{"compound": "uncovered (111) face of platinum", "system": "surface Pt atom (bonded to 9 Pt, and to Si of the adsorbate; 0.1 Å above the adsorbate-free surface's top heavy atom) beside reacted SiHCl3 (split into Cl3Si (on Pt) and H (on Pt)), surface concentration Γ = 0.94 nm⁻²", "method": "r²SCAN ΔSCF on r²SCAN+rVV10 geometries", "remark": "its lab check passed, but had no case like this; other products may be lower", "core-level Pt 4f7/2 binding energy (from the Fermi level, calibrated to one measured line) [eV]": 71.77, "core-level Pt 4f7/2 binding-energy shift (relative to the substrate's own line) [eV]": 0.71, "initial-state part of the Pt 4f7/2 shift (relative to the substrate's own line) [eV]": 0.16, "final-state (screening) part of the Pt 4f7/2 shift (relative to the substrate's own line) [eV]": 0.55}